First-principles data

r²SCAN+rVV10//rev-vdW-DF2 gives the elementary step CN_ads → C_ads + N_ads at the Al-terminated RuAl(100) surface (remark: the same calculation in rev-vdW-DF2 missed its lab check) an activation energy from the adsorbed reactant of 2.06 eV.

DFT-r2SCAN gives an O atom (bonded to 2 In, 1 Ga and 1 Zn; 3.47 Å from the defect) at an O vacancy holding one H (charge -1; as H on metal; the missing O was bonded to 2 In and 1 Ga; nearest metals Ga at 1.9 Å, In at 2.0 Å, In at 2.2 Å, Zn at 3.3 Å and Zn at 3.4 Å) in InGaZnO₄ (amorphous, low density, 4.75 g/cm³) (remark: not checked against measurements; a learned potential made the glass; the structure isn't a minimum in HSE06; metals trap two of the electrons, and in HSE06 such forms are almost never as stable as charge +1; without the cell's charged background, about 0.2 eV higher per unit of positive charge; with the core hole its sign may differ) an initial-state oxygen 1s core-electron binding energy minus its mean value in the film without defects of 0.41 eV and an initial-state ΔBE(O 1s) vs. the same atom without the defect of 0.27 eV.

harmonic transition-state theory on r²SCAN+rVV10//rev-vdW-DF2 gives the MoSi₂(101̄1) surface reaction HCHO* → CH₂* + O* (hexagonal crystal structure, Si-terminated slab) (remark: the same calculation in rev-vdW-DF2 missed its lab check on barriers) a log10 of the forward rate constant in s⁻¹ at 200 °C of 1.5, a log10 of the forward rate constant in s⁻¹ at 300 °C of 3.6, a log10 of the forward rate constant in s⁻¹ at 400 °C of 5.0, a log10 of the reverse rate constant in s⁻¹ at 300 °C, per site at unit coverages of -6.6 and a base-10 logarithm of the reactive sticking coefficient at 300 °C of 0.0.

CCSD(T)//ωB97X-D3(BJ) gives the gas-phase ion-pair formation e⁻ + InMe(NMe3) → InMe⁻ + NMe3⁺ + e⁻ (remark: not checked against measurements) a thermochemical onset at 0 K of 8.17 eV.

B2GP-PLYP-D3(BJ)//ωB97X-D3(BJ) predicts that the gas-phase dissociative ionization e⁻ + MoO2Cl(NEtMe) → MoO2(NEtMe) + Cl⁺ + 2 e⁻ (remark: not checked against measurements) has a thermochemical onset at 0 K of 17.39 eV.

LAK + Boltzmann transport with a constant mean free path gives A15 Nb₃Si [Pm3̄n, #223] (r²SCAN geometry) (remark: the same calculation in r2SCAN missed its lab check; the lattice has imaginary phonons at 295 K in one or more functionals) a low-field Hall coefficient R0 at T = 295 K of 1.61 ×10⁻¹⁰ m³/C.

rev-vdW-DF2 predicts that CF₄ on an otherwise clean Mo(110) surface (non-dissociative adsorption, θ = 0.89 nm⁻²) (remark: the same calculation in r2SCAN+rVV10 missed its lab check) has an energy of adsorption, negative when adsorption is favorable of -0.14 eV.

r²SCAN-D4/SMD//B3LYP-D4 predicts that the aqueous cleavage of the In-O bond of In(OH)2(H2O)-OGa(OH)2(H2O) (a cluster model of an oxide of In, Ga, Zn or Sn, such as IGZO or ITO) by F⁻ (3 further explicit waters, etchant at 1 mol/L, a path on which the metal first binds the new group) (remark: this method missed its lab check; the change with temperature is unreliable; the metal has fewer neighbors than in many solids, so may react far more easily than its film; the metal may hold too few waters; ωB97M-V's barriers on metals are below measured ones; forms with a further bridge, which can be much lower, were left out) has a log10 of the pseudo-first-order Eyring rate constant per bond in s⁻¹ at 80 °C and 1 mol/L etchant of 8.6.

PBE0-D3(BJ)//ωB97X-D3(BJ) predicts that gaseous RuOI2 (name: diiodooxoruthenium) (remark: a ground state's spin is unsure) has an electronic energy of the triplet state with respect to the singlet state of 0.07 eV.

r²SCAN+rVV10 predicts that 1-hexene adsorbed on amorphous Al₂O₃ film surface with an areal OH density of 7.2/nm² (1.11 nm² of surface per supercell) (remark: not checked against measurements; one patch of a glass that a learned potential made; the slab has a lower form) has a molecular adsorption energy, E(surface + molecule) − E(surface) − E(molecule) of -0.74 eV.

r²SCAN on r²SCAN+rVV10 geometries predicts that reacted SiMeCl3 (split into CH3Cl2Si (on Si) and Cl (on Si)) on clean Si(100)-p(2×2) with buckled dimers (at a coverage of 0.85/nm²) (remark: other products may be lower) has a ΔE_vac relative to the adsorbate-free surface of -0.12 eV.

DFT-r2SCAN gives the Σ3 (111)[11̄0] symmetric tilt CSL boundary in CsCl-type NiAl with Ni substituted by Co (1 solute atom per 0.57 nm²) (remark: not checked against measurements) a free-surface minus interface segregation energy per solute atom (Rice-Wang, negative = embrittling), with the most stable site on either fracture surface of -0.06 eV, an areal change in separation energy caused by the solute, for the most favorable site on either fracture surface of -0.02 J/m² and an E_seg^FS (substitutional in bulk NiAl → lowest-energy site on either fracture surface, negative = bound) of -0.11 eV.

transition-state theory on optB88-vdW//r²SCAN+rVV10 (no better than guessing on published processes) predicts that the initial uptake of bis(ethylcyclopentadienyl)ruthenium after the inhibitor thiophene (100 Pa; a layer with a one-molecule gap in each cell wherever it stays) on bare Ru(0001) vs. methylated a-SiO₂ as a SiOCH model (2.8 nm⁻² Si-CH₃, 1.4 nm⁻² OH) (precursor partial pressure 10 Pa) (remark: r2SCAN+rVV10 missed its lab check on sticking probabilities; first steps on ideal surfaces, not a film's selectivity; one patch of a glass that a learned potential made; the limits are for a further step that takes 1 s or no time; the slab may have a lower form; this approach missed its lab check on selectivity; uptake on Ru(0001) may be too high; uptake on SiOCH may be too high) has a lower bound on log10(r_uptake on Ru(0001) / r_uptake on SiOCH) at 150 °C of 14.3 and an upper estimate of log10 of the uptake rate on Ru(0001) relative to SiOCH at 150 °C of 18.0.

CCSD(T)//ωB97X-D3(BJ) predicts that gaseous Si(O)HMe (name: hydrido(methyl)oxosilicon) (remark: not checked against measurements) has a vertical ionisation energy (VIE) of 10.43 eV, an EA_ad of 0.52 eV and a VDE of the anion of 1.33 eV.

PBE0-D3(BJ)//ωB97X-D3(BJ) gives gaseous GaMe2(OAc) (name: (acetato)dimethylgallium) (remark: not checked against measurements) a vertical ionisation energy (VIE) of 9.71 eV and an IP_ad of 8.83 eV.

RPBE//rev-vdW-DF2 gives the splitting of SiI₂CH₃* into CH₃* and SiI₂* on the C54-TiSi₂(111) surface with silicon as the outermost layer an activation energy from the adsorbed reactant of 0.95 eV.

RPBE on r²SCAN+rVV10 geometries gives single Al atom on unsupported 1H-phase MoS₂ monolayer with one substitutional O at an upper-face S site (remark: the same calculation in r2SCAN+rVV10 missed its lab check) a maximum binding energy over all sites, relative to the free atom (positive = bound) of 1.55 eV, a transition-state energy for penetration relative to the free atom of 2.52 eV, an energy change from an adatom on the pristine sheet to the most stable site of -0.56 eV and a relative energy of the pass-through transition state (zero: adatom on pristine sheet) of 3.51 eV.

scalar-relativistic LDA gives the lithium–cadmium neutral-atom pair in isolation (lowest electronic state found, relative to the separated-atom limit) (remark: not checked against measurements) an interaction potential at an internuclear distance of 1.4 Å of 6.927 eV, an interaction potential at an internuclear distance of 1.5 Å of 4.950 eV, an interaction potential at an internuclear distance of 1.6 Å of 3.551 eV, an interaction potential at an internuclear distance of 1.8 Å of 1.832 eV, an interaction potential at an internuclear distance of 2 Å of 0.758 eV and an interaction potential at an internuclear distance of 2.2 Å of 0.158 eV.

B3LYP-D4/C-PCM gives the 1st TS of Si-O scission in SiO₂ wet etching (etchant H₃PO₄, water solvent, cluster model Si(OH)₂F-OSiH₃) (3 further explicit waters, etchant at 1 mol/L, associative path; at this point: Si-O forms) a length of the Si–O bond to the leaving group of 1.617 Å, an imag. freq. (abs. value) of 143 1/cm, a forming Si–O bond distance of 2.305 Å and an angle between the forming bond and the leaving-group bond of 81 °.

binary-encounter-Bethe (BEB) theory on Hartree-Fock orbitals with an ωB97M-V threshold predicts that gaseous W(O)H2 (name: dihydridooxotungsten) (remark: not checked against measurements; Hartree-Fock's electronic state may differ from DFT's) has a maximum of the total ionization cross section σ_ion(E) for electron collisions of 6.80 Å² and an electron energy at the ionization cross section maximum of 76 eV.

DD-PBE0 on HSE06 geometries gives the N_O–Fᵢ pair in monoclinic hafnia [P2₁/c, #14] (charge -1, spin 1/2, on the O site with 3 Hf at a mean 2.08 Å, about C1 symmetry, nucleus: Hf with 6 O at 2.04 to 2.27 Å and 1 N at 2.15 Å, 2.15 Å from the atom with the most spin) (remark: this charge is never the stable one; the isotropic part lacks core polarization) an A_iso(¹⁷⁷Hf) of -18.0 MHz and a ¹⁷⁷Hf dipolar HFC A_dip (A∥ = A_iso + 2A_dip) of -0.60 MHz.

DFT-r2SCAN gives the point defect Os_Si in β-silicon nitride (total spin moment of 0 μB in the -2 charge state and 1 μB in the -3 charge state) (remark: one charge is never the lowest (negative U); the spin is unsure; such barriers missed their lab check, and real ones can be far lower) a classical barrier for electron capture at charge state -2 (configuration-coordinate diagram) of 0.23 eV, a Marcus barrier for conduction-band electron capture by the -2 charge state of 0.06 eV and a nonradiative hole capture barrier in the Marcus approximation, charge state -3 before capture of 1.52 eV.

DFT-r2SCAN gives Sr-doped m-Hf₀.₅Zr₀.₅O₂ (P21/c), 3.12 cat% Sr, with 1.56% compensating O vacancies (fully relaxed, single Zr₁₆Hf₁₅SrO₆₃ SQS) (remark: not checked against measurements) a tr(ε∞)/3 of 4.65.

r²SCAN + SOC predicts that ZrVP [Pnma] (r2SCAN structure, axes b < a < c) has an areal ballistic conductance for transport normal to the (001) plane of 0.335 ×10¹⁵ S/m², an areal ballistic conductance for transport normal to the (100) plane of 0.362 ×10¹⁵ S/m², an areal ballistic conductance for transport normal to the (010) plane of 0.315 ×10¹⁵ S/m², an areal ballistic conductance for transport normal to the (110) plane of 0.322 ×10¹⁵ S/m², an areal ballistic conductance for transport normal to the (101) plane of 0.353 ×10¹⁵ S/m² and an areal ballistic conductance for transport normal to the (011) plane of 0.313 ×10¹⁵ S/m².

harmonic transition-state theory on RPBE//rev-vdW-DF2 gives the reaction Al(C2H5)3Cl* → Al(C2H5)2Cl* + C2H5* on Al/Rh-terminated RhAl(110) a log10 of the forward rate constant in s⁻¹ at 200 °C of 8.5, a log10 of the forward rate constant in s⁻¹ at 300 °C of 9.1, a log10 of the forward rate constant in s⁻¹ at 400 °C of 9.6 and a log10 of the reverse rate constant in s⁻¹ at 300 °C, per site at unit coverages of 4.1.

rev-vdW-DF2 predicts that N adatom on a freestanding 2H-MoSe₂ monolayer (remark: the same atoms are lower as another defect; not checked against measurements) has a formation energy of the neutral defect relative to gas-phase N₂ of 4.18 eV.

HSE06 on r²SCAN geometries predicts that an O atom (bonded to 1 In, 1 Ga and 1 Zn; 2.19 Å from the defect) at interstitial H (charge -1; as H on metal; nearest metals Zn at 1.7 Å, In at 1.9 Å, Zn at 2.5 Å, Ga at 3.0 Å and In at 3.1 Å) in non-crystalline In–Ga–Zn oxide with [In]:[Ga]:[Zn] = 3:1:1 (remark: such values missed their lab check; a learned potential made the glass; usually not the lowest form at this charge) has a nuclear quadrupole coupling constant C_Q of ¹⁷O of 5.24 MHz.

rev-vdW-DF2 predicts that Ti_2/AlN(101̄0) (clean surface) (lowest-energy geometry found, no chemical reaction with the support) (remark: the same calculation in r2SCAN+rVV10 missed its lab check; a much lower form may have been missed) has an Eb = [n E_adatom/slab − E_cluster/slab − (n − 1) E_slab]/n of -0.15 eV, an adatom detachment energy (one atom, final state an isolated adatom) of -0.30 eV, an E/atom above the bulk metal of 1.49 eV and an Eb = (E_slab + n E_atom − E_cluster/slab)/n of 3.89 eV.

r²SCAN+rVV10 gives the band of the bend of OH bonded to Hf (mixed with the torsion of OH bonded to Si; one mode per cell) at the reacting site after the step O-HfCl3* + H2O → O-HfCl2(OH)* + HCl (earlier: HfCl4 binds at O-H and loses Cl as HCl) on α-cristobalite SiO₂(101) surface with 4.9 single silanol groups per nm² (computational cell 1.6 nm² in area) (remark: such values missed their lab check in r2SCAN+rVV10; the product may have lower forms) a harmonic normal-mode frequency of 636 1/cm and a harmonic wavenumber with deuterium substituted for hydrogen of 474 1/cm.

RPBE on r²SCAN geometries gives vacancy-mediated W diffusion in tetragonal copper dialuminide [I4/mcm, #140] (substitutional on the Al site, paired with V_Al) (remark: not checked against measurements; activation energies built on it missed their lab check) a migration barrier within the (110) plane of 1.12 eV, an upper bound on the migration barrier for three-dimensional diffusion of 2.63 eV and an E_saddle,max (solute hops) − E_min (solute–vacancy pair) of 1.12 eV.

ωB97M-V//ωB97X-D3(BJ) gives the gas-phase dissociation BCl3(NHMe2)⁺ (in loosely held pieces) → BCl2(NHMe2) + Cl⁺ (remark: not checked against measurements) a ΔE of dissociation at 0 K of 8.87 eV.

DD-RSH-CAM gives interstitial Al in HfZrO4 [P21] (an ordered alloy) (remark: a lower state may be missing; a further charge may be stable; this method missed its lab check) a highest stable charge state of 3 e and a lowest stable charge state of -1 e.